DFT results

An isolated 0.76 nm thick (111) slab of cobalt monosilicide (space group P2_13, cubic) (12 atomic layers, inequivalent faces, top face Co-terminated and cut 0.71 Å above the next Si layer, ordered Cl overlayer of 3 atoms/nm² on the top face, T = 300 K, transport along [1-21]) was studied in RPBE on rescaled r²SCAN geometries (remark: not checked against measurements; functionals differ widely on its moments), where its ballistic-limit G/W equals 2.49 G₀/nm, its conductance per unit cross-section in the ballistic limit equals 0.250 ×10¹⁵ S/m², its ballistic conductance per unit area normalised by its bulk value equals 3.28, its conductivity relative to bulk at the same constant relaxation time equals 2.42, its majority-spin fraction of the ballistic conductance equals 47 % and its ballistic conductance relative to the clean film along the same crystal direction equals 0.939.

Within RPBE, Zn at the Cu(111)/Al-terminated wurtzite AlN(0001) coincidence interface (areal solute density 1/0.72 nm⁻², commensurate 13:9 surface cells, θ = 13.9°, ε(AlN) = -2.2%, -2.2%) (remark: not checked against measurements; an idealized interface, with no sites tried inside the AlN) is found to have a segregation energy at the most stable site, relative to a substitutional site in bulk Cu (negative = favorable segregation) of -0.03 eV.